Relaxed structures from a DFT study of a Si vacancy near the interface of SiO2 on Si(001) (model 3)

They can include metastable forms and reference structures, such as a clean host or a free molecule. Learned potentials proposed many of the starting structures, and made any amorphous part.

A periodic cell (H6O69Si132, charge -1, net moment 1 μB), relaxed in HSE06:
207
Lattice="10.8886 0 0 0 10.8886 0 0.5359 0.1607 30.0152" pbc="T T T"
O 2.866 8.188 0.195
O 8.354 2.715 0.292
Si 1.707 7.1 0.649
Si 1.334 1.282 0.742
Si 4.448 4.124 0.662
Si 3.978 9.314 0.678
Si 7.285 1.569 0.809
Si 7.511 7.389 0.829
Si 9.2 9.113 0.79
Si 9.47 3.778 0.883
Si 2.874 5.419 1.891
Si 2.866 0.03 2.012
Si 8.374 5.525 2.025
Si 0.144 8.211 2.01
Si 5.633 8.22 1.998
Si 5.715 2.78 2.087
Si 8.343 10.854 2.131
Si 0.088 2.609 2.208
Si 4.274 6.769 3.305
Si 4.271 1.393 3.363
Si 1.539 4.084 3.355
Si 7.024 4.167 3.438
Si 9.771 6.797 3.422
Si 1.504 9.566 3.392
Si 6.902 9.578 3.462
Si 9.672 1.268 3.558
Si 2.909 2.747 4.733
Si 2.908 8.16 4.675
Si 8.347 8.177 4.741
Si 5.584 0.061 4.804
Si 8.336 2.743 4.792
Si 0.223 5.44 4.774
Si 5.609 5.476 4.763
Si 0.192 10.85 4.851
Si 1.552 1.378 6.119
Si 4.263 4.105 6.12
Si 9.728 4.082 6.12
Si 1.585 6.819 6.105
Si 6.982 6.835 6.114
Si 4.231 9.528 6.094
Si 6.963 1.413 6.158
Si 9.709 9.496 6.17
Si 8.352 5.452 7.448
Si 0.187 2.724 7.479
Si 5.616 2.777 7.514
Si 2.925 5.474 7.493
Si 0.233 8.154 7.502
Si 5.613 8.197 7.467
Si 2.893 10.893 7.467
Si 8.335 10.899 7.476
Si 4.239 1.381 8.812
Si 9.703 1.364 8.834
Si 1.552 4.087 8.819
Si 9.732 6.782 8.805
Si 6.961 9.556 8.836
Si 6.995 4.147 8.865
Si 4.281 6.845 8.873
Si 1.598 9.528 8.884
Si 8.356 8.149 10.115
Si 5.59 0.056 10.173
Si 2.908 2.742 10.186
Si 8.335 2.734 10.184
Si 0.199 5.429 10.172
Si 11.067 10.876 10.174
Si 5.656 5.526 10.252
Si 3.005 8.22 10.311
Si 1.559 1.339 11.509
Si 6.941 1.393 11.53
Si 4.274 4.118 11.544
Si 9.73 4.061 11.523
Si 1.556 6.79 11.53
Si 9.642 9.53 11.473
Si 7.049 6.899 11.621
Si 4.458 9.59 11.723
Si 11.03 2.631 12.844
Si 10.953 8.087 12.796
Si 8.012 10.622 12.78
Si 5.581 2.759 12.95
Si 8.359 5.409 12.875
Si 2.976 5.508 12.912
Si 2.889 10.894 12.927
Si 6.153 8.48 13.202
Si 9.467 1.185 13.941
Si 1.442 9.418 14.096
Si 1.53 4.071 14.155
Si 4.436 7.004 14.164
Si 4.168 1.423 14.334
Si 6.954 4.159 14.3
Si 9.584 6.82 14.277
Si 7.822 8.164 15.28
Si 10.768 10.662 15.274
Si 8.33 2.617 15.416
Si 11.045 5.393 15.509
Si 2.839 8.148 15.478
Si 5.725 5.72 15.645
Si 2.966 2.967 15.703
Si 5.415 10.943 15.739
O 0.848 0.708 16.202
Si 9.123 9.65 16.584
Si 10.041 3.623 16.651
Si 7.198 1.145 16.847
Si 4.151 4.593 16.823
Si 1.755 6.534 16.8
Si 3.901 9.611 16.944
O 2.237 2.508 17.143
Si 0.702 1.971 17.185
Si 6.864 7.113 17.216
O 8.264 10.865 17.295
O 2.951 5.575 17.392
H 2.938 10.439 17.725
O 9.709 8.75 17.837
H 9.583 4.003 17.999
O 4.943 3.943 18.095
O 0.988 7.207 18.073
O 6.746 1.98 18.183
Si 5.344 8.512 18.378
O 11.087 1.369 18.595
Si 10.477 7.64 18.732
Si 6.249 3.37 18.837
O 7.474 4.434 18.888
O 9.517 6.34 18.916
Si 7.928 5.991 19.09
O 5.956 9.791 19.255
O 4.762 7.498 19.552
Si 10.823 1.304 20.165
O 10.883 8.249 20.176
O 5.77 3.088 20.342
O 9.237 1.222 20.539
O 7.689 6.292 20.695
Si 5.602 10.389 20.718
O 0.602 10.816 20.715
O 4.599 0.764 20.752
O 0.576 2.626 20.799
O 3.194 2.928 21.046
Si 4.559 7.658 21.149
Si 4.666 2.314 21.215
Si 10.832 9.439 21.25
O 6.964 10.913 21.396
O 1.566 4.956 21.474
O 3.04 7.234 21.505
Si 8.527 0.249 21.628
Si 1.742 3.337 21.636
O 4.881 9.196 21.555
O 9.266 9.703 21.58
O 5.533 6.707 22.015
Si 7.019 6.098 22.155
Si 2.333 6.065 22.359
O 6.956 4.541 22.623
O 0.718 9.063 22.607
O 5.194 2.501 22.74
O 8.738 0.89 23.089
O 3.477 5.236 23.144
O 1.527 2.825 23.15
O 7.778 6.915 23.342
O 1.367 6.708 23.479
Si 6.188 3.471 23.572
H 1.993 3.249 23.874
Si 0.665 8.1 23.891
O 10.042 7.787 24.296
O 7.203 2.542 24.413
Si 8.09 1.198 24.521
O 5.331 4.304 24.666
Si 3.937 5.099 24.671
Si 8.607 7.217 24.696
O 7.182 10.811 24.983
O 1.396 8.792 25.14
O 4.103 6.552 25.334
O 2.755 4.218 25.355
O 9.319 1.47 25.536
O 8.783 5.832 25.534
O 7.931 8.351 25.648
O 5.429 8.838 25.785
H 2.901 10.646 25.933
Si 6.884 9.549 25.959
O 0.775 2.693 26.212
Si 4.531 7.649 26.441
Si 2.149 9.475 26.395
Si 10.162 2.246 26.667
Si 2.056 3.569 26.658
O 9.371 3.627 27.011
Si 9 5.21 27.012
O 3.19 8.364 27.004
O 3.155 2.628 27.369
O 5.34 4.143 27.444
O 1.069 9.958 27.504
O 6.95 10.164 27.465
O 1.652 4.778 27.636
O 5.367 6.827 27.571
O 10.215 6.029 27.734
O 5.402 1.438 27.784
O 7.619 5.412 27.819
O 10.345 1.183 27.883
Si 4.609 2.82 28.046
Si 6.04 5.454 28.12
Si 6.186 0.224 28.535
Si 0.605 5.529 28.606
Si 11.053 10.774 28.57
O 9.976 9.753 29.229
O 1.415 6.717 29.34
H 7.76 7.299 29.414
O 5.14 10.189 29.353
O 7.249 0.93 29.517
O 4.457 3.129 29.626
O 10.932 4.456 29.659
O 5.808 5.358 29.725
O 1.045 0.368 29.829
H 2.434 2.414 29.82

A periodic cell (H6O69Si132, charge -1, net moment 1 μB), relaxed in HSE06:
207
Lattice="10.8886 0 0 0 10.8886 0 0.5359 0.1607 30.0152" pbc="T T T"
O 2.858 8.19 0.199
O 8.347 2.714 0.298
Si 1.327 1.285 0.745
Si 4.442 4.123 0.662
Si 1.7 7.1 0.651
Si 3.973 9.315 0.68
Si 7.278 1.566 0.812
Si 7.504 7.389 0.832
Si 9.193 9.114 0.796
Si 9.462 3.78 0.886
Si 2.868 5.42 1.894
Si 2.859 0.033 2.014
Si 8.366 5.527 2.03
Si 0.138 8.212 2.015
Si 5.626 8.219 1.999
Si 5.707 2.779 2.09
Si 8.336 10.854 2.139
Si 0.082 2.614 2.211
Si 4.265 6.775 3.31
Si 4.261 1.395 3.368
Si 1.532 4.088 3.36
Si 7.014 4.17 3.441
Si 9.763 6.8 3.428
Si 1.496 9.572 3.397
Si 6.895 9.574 3.467
Si 9.666 1.273 3.562
Si 2.901 2.752 4.74
Si 2.897 8.166 4.683
Si 5.572 0.054 4.803
Si 8.328 2.748 4.796
Si 0.216 5.444 4.78
Si 5.602 5.484 4.767
Si 8.345 8.181 4.753
Si 0.186 10.857 4.859
Si 1.544 1.386 6.131
Si 6.954 1.405 6.148
Si 4.253 4.118 6.123
Si 9.721 4.088 6.128
Si 1.572 6.828 6.115
Si 6.976 6.84 6.124
Si 4.216 9.535 6.106
Si 9.708 9.503 6.184
Si 0.178 2.732 7.493
Si 5.606 2.768 7.492
Si 2.913 5.487 7.501
Si 8.35 5.46 7.461
Si 0.232 8.165 7.527
Si 5.602 8.203 7.474
Si 2.88 10.902 7.487
Si 8.327 10.907 7.482
Si 4.227 1.406 8.815
Si 9.696 1.366 8.845
Si 1.538 4.106 8.829
Si 6.995 4.113 8.839
Si 9.718 6.798 8.829
Si 6.94 9.576 8.84
Si 4.272 6.854 8.884
Si 1.605 9.532 8.924
Si 8.309 8.162 10.133
Si 5.577 0.086 10.175
Si 8.34 2.745 10.202
Si 2.892 2.76 10.196
Si 0.202 5.458 10.197
Si 5.636 5.47 10.204
Si 11.042 10.874 10.199
Si 3.047 8.248 10.364
Si 1.533 1.361 11.509
Si 6.918 1.424 11.542
Si 9.721 4.093 11.543
Si 7.008 6.814 11.544
Si 9.611 9.517 11.504
Si 4.256 4.135 11.56
Si 1.576 6.817 11.554
Si 4.509 9.654 11.788
Si 10.957 8.099 12.817
Si 8.037 10.696 12.805
Si 11.049 2.675 12.864
Si 8.33 5.437 12.903
Si 3.028 5.582 12.944
Si 2.87 10.939 12.937
Si 5.553 2.775 12.968
Si 6.207 9.163 13.783
Si 9.507 1.221 13.978
Si 1.448 9.435 14.107
Si 1.576 4.112 14.175
Si 4.518 7.13 14.167
Si 6.94 4.17 14.313
Si 9.606 6.82 14.294
Si 4.149 1.441 14.367
Si 10.802 10.683 15.316
Si 8.336 2.638 15.423
Si 7.943 8.169 15.368
Si 11.06 5.4 15.522
Si 2.832 8.156 15.489
Si 5.484 10.774 15.492
Si 5.729 5.757 15.64
Si 2.987 2.994 15.735
O 0.916 0.758 16.178
Si 7.179 1.097 16.748
Si 10.053 3.631 16.664
Si 9.186 9.671 16.671
Si 4.153 4.642 16.836
Si 1.748 6.561 16.82
Si 3.955 9.632 16.886
Si 0.727 1.992 17.194
O 2.249 2.559 17.182
Si 6.885 7.104 17.228
O 8.262 10.881 17.306
O 2.949 5.61 17.407
H 3.085 10.57 17.645
O 6.604 1.96 18.025
H 9.622 4.01 18.02
O 9.75 8.812 17.962
O 4.933 4.023 18.13
O 0.991 7.218 18.107
Si 5.356 8.52 18.359
O 11.095 1.343 18.578
Si 6.234 3.344 18.783
Si 10.489 7.632 18.793
O 7.491 4.38 18.851
O 9.521 6.33 18.91
Si 7.937 5.943 19.075
O 5.965 9.788 19.25
O 4.748 7.506 19.521
Si 10.838 1.273 20.151
O 5.809 3.002 20.295
O 10.895 8.178 20.263
O 9.252 1.205 20.532
O 7.696 6.234 20.681
Si 5.608 10.368 20.718
O 0.607 10.777 20.693
O 4.585 0.727 20.764
O 0.606 2.588 20.786
O 3.223 2.931 21.007
Si 4.559 7.637 21.122
Si 4.681 2.286 21.188
Si 10.838 9.42 21.279
O 6.97 10.907 21.387
O 1.573 4.934 21.461
O 3.038 7.221 21.484
Si 8.532 0.242 21.625
Si 1.771 3.316 21.612
O 4.904 9.164 21.552
O 9.271 9.695 21.592
O 5.528 6.666 21.97
Si 7.015 6.067 22.139
Si 2.328 6.055 22.341
O 6.955 4.515 22.618
O 5.199 2.486 22.716
O 0.721 9.094 22.652
O 8.735 0.893 23.083
O 1.575 2.795 23.126
O 3.471 5.237 23.14
O 7.754 6.894 23.331
O 1.354 6.702 23.45
Si 6.179 3.451 23.565
H 2.019 3.235 23.855
Si 0.652 8.083 23.899
O 10.023 7.76 24.271
O 7.189 2.526 24.417
Si 8.088 1.189 24.518
O 5.317 4.284 24.655
Si 3.931 5.093 24.666
Si 8.589 7.198 24.683
O 7.187 10.797 24.977
O 1.367 8.732 25.179
O 4.108 6.543 25.334
O 2.744 4.22 25.353
O 9.317 1.464 25.532
O 8.767 5.817 25.529
O 7.922 8.335 25.639
O 5.425 8.833 25.785
H 2.875 10.614 25.908
Si 6.882 9.539 25.956
O 0.772 2.688 26.21
Si 4.532 7.641 26.443
Si 2.137 9.448 26.404
Si 10.159 2.239 26.664
Si 2.052 3.565 26.656
O 9.367 3.618 27.01
Si 8.997 5.202 27.008
O 3.192 8.352 27.013
O 3.156 2.624 27.362
O 5.343 4.138 27.444
O 1.073 9.95 27.521
O 6.948 10.159 27.462
O 1.65 4.769 27.643
O 5.372 6.822 27.572
O 10.216 6.023 27.721
O 5.4 1.434 27.787
O 7.621 5.405 27.825
O 10.343 1.175 27.879
Si 4.607 2.817 28.044
Si 6.042 5.448 28.122
Si 6.185 0.219 28.534
Si 0.6 5.526 28.604
Si 11.049 10.77 28.576
O 9.969 9.752 29.234
O 1.408 6.714 29.342
H 7.757 7.298 29.416
O 5.137 10.185 29.353
O 7.246 0.924 29.519
O 4.449 3.13 29.624
O 10.917 4.459 29.659
O 5.806 5.354 29.727
O 1.033 0.371 29.838
H 2.428 2.414 29.821

A periodic cell (H6O69Si132, charge -2), relaxed in HSE06:
207
Lattice="10.8886 0 0 0 10.8886 0 0.5359 0.1607 30.0152" pbc="T T T"
O 2.805 8.148 0.203
O 8.303 2.667 0.304
Si 4.404 4.085 0.675
Si 1.656 7.055 0.671
Si 3.924 9.269 0.69
Si 1.283 1.254 0.778
Si 7.233 1.527 0.836
Si 7.45 7.349 0.845
Si 9.144 9.08 0.799
Si 9.419 3.734 0.892
Si 2.818 5.37 1.909
Si 8.31 5.477 2.037
Si 0.08 8.163 2.027
Si 5.561 8.162 2.019
Si 2.803 10.866 2.035
Si 5.652 2.731 2.109
Si 10.908 2.566 2.238
Si 8.279 10.806 2.16
Si 4.199 6.711 3.345
Si 4.202 1.342 3.387
Si 1.474 4.04 3.378
Si 9.697 6.752 3.441
Si 1.432 9.516 3.419
Si 6.959 4.118 3.464
Si 6.822 9.525 3.476
Si 9.603 1.224 3.592
Si 2.817 8.099 4.714
Si 2.832 2.69 4.758
Si 8.256 2.688 4.833
Si 0.143 5.388 4.795
Si 5.53 5.404 4.803
Si 8.252 8.119 4.757
Si 5.502 10.885 4.829
Si 0.112 10.794 4.889
Si 6.894 6.777 6.147
Si 4.144 9.467 6.126
Si 1.478 1.327 6.154
Si 6.878 1.34 6.191
Si 4.183 4.022 6.168
Si 9.65 4.037 6.155
Si 1.476 6.768 6.151
Si 9.592 9.444 6.19
Si 10.994 2.672 7.513
Si 2.839 5.415 7.514
Si 8.255 5.392 7.489
Si 5.521 8.136 7.506
Si 10.953 8.086 7.535
Si 2.801 10.824 7.505
Si 8.234 10.835 7.536
Si 5.519 2.655 7.569
Si 1.472 4.037 8.848
Si 4.165 1.239 8.909
Si 9.613 1.319 8.874
Si 6.898 4.054 8.877
Si 9.566 6.74 8.898
Si 4.186 6.779 8.902
Si 1.43 9.474 8.868
Si 6.856 9.483 8.909
Si 2.839 2.678 10.2
Si 8.242 2.675 10.236
Si 10.985 5.384 10.188
Si 10.959 10.833 10.226
Si 5.573 5.423 10.253
Si 2.796 8.145 10.25
Si 8.146 8.065 10.272
Si 5.464 10.747 10.34
Si 1.477 1.322 11.534
Si 1.473 6.703 11.549
Si 9.548 9.457 11.536
Si 6.823 1.333 11.584
Si 9.647 4.043 11.559
Si 4.166 4.075 11.559
Si 6.745 6.808 11.774
Si 4.142 9.333 11.806
Si 10.956 8.09 12.831
Si 11.045 2.697 12.874
Si 8.301 5.438 12.894
Si 3.042 5.602 12.929
Si 8.113 10.764 12.872
Si 5.535 2.773 12.975
Si 2.814 10.915 12.964
Si 5.096 7.736 13.541
Si 9.55 1.285 14.062
Si 1.604 4.13 14.109
Si 1.42 9.442 14.154
Si 6.946 4.179 14.317
Si 9.627 6.812 14.297
Si 6.72 9.421 14.285
Si 4.189 1.416 14.377
Si 3.085 8.213 15.228
Si 5.768 6.039 15.295
Si 10.876 10.778 15.396
Si 8.373 2.712 15.501
Si 11.141 5.446 15.479
Si 8.252 8.239 15.628
Si 3.055 3.057 15.665
Si 5.569 10.934 15.711
O 1.055 0.904 16.119
Si 4.26 4.827 16.561
Si 10.139 3.719 16.689
Si 1.894 6.677 16.651
Si 7.259 1.213 16.909
Si 3.961 9.64 16.86
Si 9.374 9.816 16.881
Si 0.852 2.098 17.186
O 2.365 2.696 17.169
Si 6.917 7.117 17.189
O 3.055 5.695 17.283
O 8.335 10.97 17.441
O 5.25 4.258 17.746
H 3.067 10.511 17.679
O 1.111 7.354 17.943
H 9.731 4.107 18.052
O 6.751 2.089 18.208
O 9.983 9.07 18.218
Si 5.392 8.531 18.302
O 0.36 1.386 18.567
Si 6.315 3.558 18.718
Si 10.694 7.736 18.803
O 7.617 4.509 18.949
O 9.635 6.496 18.893
Si 8.048 6.089 19.074
O 6.022 9.806 19.178
O 4.803 7.535 19.502
Si 10.905 1.29 20.123
O 5.59 3.355 20.147
O 11.19 8.155 20.302
O 9.317 1.169 20.484
O 4.746 0.864 20.596
Si 5.668 10.428 20.62
O 7.802 6.396 20.69
O 0.704 10.818 20.702
O 0.563 2.639 20.8
O 3.163 2.878 21.046
Si 4.692 2.406 21.073
Si 4.605 7.718 21.09
Si 10.971 9.43 21.263
O 7.045 10.86 21.337
O 1.614 4.978 21.442
O 3.103 7.257 21.484
O 4.878 9.278 21.465
O 9.375 9.644 21.486
Si 8.61 0.178 21.559
Si 1.735 3.354 21.624
O 5.603 6.8 21.973
Si 7.085 6.18 22.12
Si 2.382 6.091 22.324
O 5.294 2.561 22.576
O 7.008 4.617 22.582
O 0.764 9.158 22.7
O 8.792 0.781 23.048
O 3.509 5.25 23.129
O 1.494 2.888 23.15
O 7.816 6.968 23.346
O 1.41 6.739 23.437
Si 6.246 3.499 23.477
H 1.979 3.307 23.865
Si 0.709 8.11 23.914
O 7.263 2.531 24.279
O 10.095 7.76 24.327
Si 8.116 1.168 24.448
O 5.357 4.256 24.609
Si 3.972 5.073 24.651
Si 8.638 7.232 24.707
O 7.177 10.822 24.971
O 1.441 8.745 25.192
O 4.15 6.514 25.341
O 2.781 4.209 25.351
O 9.331 1.454 25.479
O 8.758 5.838 25.546
O 7.977 8.383 25.652
O 5.459 8.803 25.773
Si 6.896 9.554 25.95
H 2.91 10.624 26.009
O 0.778 2.674 26.174
Si 4.567 7.617 26.446
Si 2.173 9.435 26.451
Si 10.165 2.214 26.624
Si 2.052 3.551 26.637
O 9.371 3.594 26.972
Si 8.987 5.175 27.005
O 3.234 8.329 27.031
O 3.135 2.598 27.357
O 5.321 4.108 27.442
O 6.926 10.156 27.462
O 1.624 4.739 27.632
O 5.398 6.794 27.579
O 1.074 9.895 27.553
O 10.196 5.99 27.737
O 10.343 1.134 27.828
O 5.363 1.399 27.798
O 7.612 5.338 27.832
Si 4.581 2.788 28.049
Si 6.034 5.406 28.134
Si 6.147 0.185 28.55
Si 0.575 5.476 28.616
Si 11.028 10.741 28.575
O 9.936 9.738 29.238
O 1.38 6.661 29.355
H 7.696 7.263 29.428
O 5.104 10.137 29.362
O 7.203 0.889 29.537
O 4.415 3.102 29.623
O 10.885 4.401 29.659
O 5.782 5.308 29.734
O 1 0.368 29.829
H 2.403 2.4 29.881

A periodic cell (H6O69Si132, charge -1, net moment 1 μB), relaxed in HSE06:
207
Lattice="10.8886 0 0 0 10.8886 0 0.5359 0.1607 30.0152" pbc="T T T"
O 2.825 8.138 0.202
O 8.322 2.66 0.304
Si 4.416 4.082 0.662
Si 1.67 7.049 0.66
Si 3.943 9.259 0.683
Si 1.298 1.244 0.764
Si 7.25 1.519 0.825
Si 7.472 7.34 0.835
Si 9.16 9.073 0.792
Si 9.437 3.73 0.884
Si 2.837 5.366 1.902
Si 8.33 5.471 2.03
Si 0.099 8.159 2.017
Si 5.586 8.152 2.009
Si 2.822 10.859 2.024
Si 5.67 2.727 2.095
Si 0.046 2.565 2.225
Si 8.301 10.8 2.151
Si 4.23 6.699 3.333
Si 4.225 1.334 3.373
Si 1.501 4.033 3.37
Si 9.721 6.745 3.43
Si 1.457 9.508 3.409
Si 6.98 4.11 3.451
Si 6.847 9.516 3.465
Si 9.633 1.218 3.577
Si 2.859 2.679 4.748
Si 2.857 8.097 4.693
Si 8.28 8.113 4.746
Si 8.285 2.683 4.814
Si 0.172 5.383 4.781
Si 5.554 5.388 4.798
Si 5.531 10.88 4.815
Si 0.142 10.789 4.878
Si 1.508 1.319 6.148
Si 9.679 4.03 6.138
Si 1.528 6.756 6.118
Si 6.919 6.769 6.13
Si 4.174 9.467 6.115
Si 6.914 1.332 6.172
Si 4.216 3.993 6.168
Si 9.626 9.437 6.177
Si 11.02 2.664 7.5
Si 2.869 5.396 7.495
Si 8.284 5.386 7.466
Si 0.139 8.086 7.492
Si 5.551 8.132 7.488
Si 2.842 10.826 7.504
Si 8.268 10.836 7.519
Si 5.555 2.621 7.575
Si 1.51 4.016 8.834
Si 9.651 6.73 8.825
Si 4.214 1.196 8.948
Si 9.643 1.315 8.867
Si 6.937 4.04 8.858
Si 4.207 6.774 8.873
Si 1.475 9.477 8.858
Si 6.888 9.483 8.885
Si 2.884 2.672 10.201
Si 8.26 2.662 10.233
Si 5.604 5.434 10.213
Si 10.999 5.354 10.157
Si 2.83 8.129 10.242
Si 8.287 8.109 10.163
Si 11.01 10.84 10.213
Si 5.511 10.673 10.405
Si 1.541 1.297 11.536
Si 4.225 4.083 11.545
Si 1.439 6.724 11.498
Si 9.588 9.495 11.526
Si 6.854 1.321 11.597
Si 9.678 4.024 11.551
Si 6.966 6.79 11.57
Si 4.179 9.192 11.901
Si 10.94 8.086 12.818
Si 11.101 2.695 12.873
Si 8.345 5.441 12.901
Si 2.946 5.548 12.858
Si 8.174 10.796 12.894
Si 5.545 2.763 12.976
Si 2.856 10.865 12.995
Si 4.361 7.36 13.732
Si 9.568 1.353 14.062
Si 6.722 9.387 14.112
Si 1.347 9.477 14.142
Si 1.594 4.118 14.167
Si 6.926 4.215 14.29
Si 9.629 6.825 14.318
Si 4.203 1.402 14.388
Si 5.699 6.023 15.322
Si 2.857 8.235 15.384
Si 10.83 10.813 15.402
Si 8.337 2.735 15.506
Si 11.1 5.424 15.515
Si 8.213 8.272 15.578
Si 5.622 10.884 15.621
Si 3.051 3.021 15.697
O 1.052 0.883 16.14
Si 4.223 4.794 16.608
Si 10.108 3.692 16.717
Si 1.803 6.62 16.755
Si 4.003 9.662 16.83
Si 7.23 1.191 16.892
Si 9.343 9.807 16.875
Si 0.831 2.073 17.209
O 2.343 2.679 17.19
Si 6.883 7.149 17.158
O 3.018 5.67 17.316
O 8.318 10.97 17.439
H 3.09 10.566 17.582
O 5.225 4.248 17.777
O 1.061 7.295 18.047
H 9.733 4.101 18.083
O 6.707 2.064 18.185
O 9.958 9.055 18.204
Si 5.369 8.541 18.316
O 11.216 1.362 18.577
Si 6.292 3.524 18.732
O 7.595 4.483 18.918
O 9.561 6.494 18.891
Si 10.624 7.729 18.852
Si 7.987 6.065 19.064
O 5.998 9.814 19.181
O 4.777 7.536 19.496
Si 10.875 1.283 20.139
O 5.59 3.325 20.164
O 11.102 8.151 20.346
O 9.285 1.173 20.487
O 4.703 0.856 20.6
Si 5.637 10.431 20.631
O 7.721 6.382 20.664
O 0.667 10.808 20.714
O 0.548 2.635 20.792
O 3.146 2.89 21.04
Si 4.666 2.395 21.091
Si 4.568 7.713 21.091
Si 10.925 9.436 21.303
O 7.011 10.873 21.341
O 1.583 4.976 21.434
O 3.063 7.254 21.463
O 4.85 9.271 21.461
O 9.332 9.66 21.524
Si 8.574 0.198 21.577
Si 1.714 3.354 21.623
O 5.56 6.794 21.976
Si 7.039 6.166 22.118
Si 2.351 6.089 22.318
O 5.267 2.544 22.591
O 6.97 4.603 22.571
O 0.743 9.169 22.724
O 8.759 0.821 23.052
O 1.476 2.882 23.145
O 3.483 5.255 23.12
O 7.791 6.951 23.33
O 1.383 6.739 23.43
Si 6.217 3.494 23.488
H 1.949 3.3 23.867
Si 0.684 8.104 23.926
O 7.233 2.539 24.306
O 10.064 7.754 24.31
Si 8.092 1.179 24.465
O 5.33 4.266 24.606
Si 3.944 5.081 24.644
Si 8.613 7.22 24.695
O 7.162 10.82 24.968
O 1.411 8.717 25.214
O 2.757 4.206 25.337
O 4.124 6.519 25.337
O 9.313 1.454 25.491
O 8.746 5.83 25.537
O 7.952 8.371 25.637
O 5.44 8.806 25.773
Si 6.881 9.549 25.943
H 2.898 10.606 25.978
O 0.772 2.665 26.18
Si 4.553 7.616 26.445
Si 2.164 9.428 26.449
Si 10.157 2.213 26.63
Si 2.049 3.544 26.633
O 9.368 3.595 26.977
Si 8.987 5.177 26.999
O 3.225 8.328 27.04
O 3.143 2.597 27.343
O 5.333 4.103 27.438
O 6.93 10.148 27.456
O 1.633 4.733 27.631
O 5.392 6.79 27.57
O 1.08 9.906 27.557
O 10.203 5.991 27.724
O 10.336 1.136 27.838
O 5.37 1.395 27.799
O 7.617 5.35 27.832
Si 4.587 2.786 28.04
Si 6.037 5.406 28.124
Si 6.158 0.181 28.543
Si 0.581 5.477 28.603
Si 11.025 10.741 28.575
O 9.938 9.727 29.233
O 1.387 6.659 29.35
H 7.721 7.253 29.419
O 5.121 10.132 29.362
O 7.218 0.88 29.532
O 4.417 3.101 29.616
O 10.892 4.404 29.651
O 5.788 5.31 29.728
O 0.986 0.358 29.845
H 2.416 2.375 29.852
